## tetragonal strontium zirconium ruthenium oxide (Sr2ZrRuO6) (I4/m)
PBE results
remark: doubtful: it includes the strain energy of another functional's geometry
enthalpy of formation: -2.54 eV atom⁻¹

## tetragonal intermetallic BaAl4 (1 0 0) (I4/mmm), 6.9 Å thick film
PBE results
remark: doubtful
average DOS within approximately ±0.2 eV of the Fermi level: 0.662 states/eV per atom

## monoclinic InKP2S7 (C2), neutral missing S atom (site 4 of 4), 33-site supercell, all Δμ = 0 relative to the elemental phases
LDA results
remark: doubtful: it includes the strain energy of another functional's geometry
defect formation energy: 0.89 eV

## monoclinic ZnSiO3 (Cm)
PBEsol results
enthalpy of formation: -2.05 eV atom⁻¹
measured: ZnSiO3 (phase not stated): formation enthalpy -1262 kJ/mol

## barium gallium nitride (Ba3GaN3), slab cut parallel to the (0001) plane, about 8 Å thick, orientation given in the ordered crystal's axes, with indium in place of the outermost gallium
PBE results
E_vac − E_VBM: 3.03 eV

## alpha-CsCl (Pm-3m), (110) surface, 14.4 Å film
PBEsol results
conduction band minimum below the vacuum level: 0.95 eV

## cubic Cd4S3O (P-43m)
r2SCAN results
remark: doubtful: it includes the strain energy of another functional's geometry
mixing enthalpy with respect to F-43m CdO and F-43m CdS: 40.91 meV atom⁻¹

## alpha-ZrSi (Pnma), Al substituting for Si, under -1.6% of biaxial strain in the (001) plane, 25% Al
SCAN results
average DOS within approximately ±0.4 eV of the Fermi level: 0.357 states/eV per atom

## tetragonal Al3Zr (1 0 0), 8.0 Å thick film
PBE results
electron work function: 3.95 eV
measured: Al3Zr (phase not stated): work function 3.31 eV (1400 K, approximate)

## tetragonal copper oxide (CuO) (P42/mmc), neutral missing O atom, 32-atom simulation cell
PBEsol results
average DOS within approximately ±0.4 eV of the Fermi level: 0.564 states/eV per atom

## rock-salt HfN (Fm-3m), (110) surface, 6.4 Å film
PBE results
E_surf: 2.71 J m⁻²

## orthorhombic ordered Hf0.5Zr0.5O2 (1 0 0) (Pmmn), 8.9 Å thick film
PBEsol results
E_vac − E_VBM: 5.12 eV

## monoclinic lithium tin arsenide (LiSn2As2) (C2/m)
PBE results
lattice parameter along the a axis: 7.009 Å
lattice parameter b: 4.042 Å
unit-cell parameter c: 8.833 Å
crystallographic density Dx: 5.423 g/cm^3
avg. NN distance rNN: 2.749 Å
average distance d_avg from Li to the 6 nearest atoms: 2.838 Å

## HfTiSi2C4 (P3m1)
MACE-MPA-0+D3(BJ) (machine-learned potential) results
enthalpy of formation: 0.01 eV atom⁻¹

## MoW2S4Se2, two-dimensional crystal
HSE03 results
E_vac − E_VBM: 5.86 eV

## trigonal intermetallic MnFeNi (11-20) (P3m1), 6.1 Å thick film
MACE-MPA-0 (machine-learned potential) results
E_surf: 2.49 J m⁻²

## monoclinic BiSbTe3 (C2/m)
PBE+D3(BJ) results
lattice parameter along the a axis: 20.23 Å
lattice parameter b: 4.328 Å
unit-cell parameter c: 7.510 Å
crystallographic density Dx: 7.264 g/cm^3
avg. NN distance rNN: 3.048 Å
β (conventional cell): 97.01 deg

## B1 BiY
r2SCAN results
polycrystalline Poisson's ratio ν (Hill average): 0.244
longitudinal sound speed in the polycrystalline material: 3.697 km/s
S-wave velocity of the polycrystalline material: 2.152 km/s
Debye temperature ΘD from the average sound velocity: 224.9 K

## beta-H2CdO2
PBE+D3(BJ) results
reciprocal of the direction-averaged inverse hole effective mass: 1.178 mₑ

## hexagonal molybdenum chromium nitride (Mo3CrN4) (P-6m2)
LDA results
remark: doubtful
average DOS within approximately ±0.2 eV of the Fermi level: 0.543 states/eV per atom

## intermetallic PdAu, slab cut parallel to the (11-20) plane, thickness of about 8 Å, with substitution of the outermost Au by Ag
PBEsol results
avg. NN distance rNN: 2.703 Å
nearest-neighbour separation between a substitutional atom and the host film: 2.733 Å

## Mo, slab cut parallel to the (111) plane, thickness of about 10 Å, with substitution of the outermost Mo by W
PBE results
electron work function: 4.18 eV

## monoclinic GaAlIn2As3Sb (Pm), Fe-on-Al substitution, on 1 of 4 sublattice sites
PET-OMat-S+D3(BJ) (machine-learned potential) results
substitutional energy: 1.75 eV

## monoclinic Ge2Sn3SiN8 (Pm)
LDA results
calculated largest energy gap near the Fermi level: 1.089 eV
calculated electronic gap between occupied and empty levels: 1.089 eV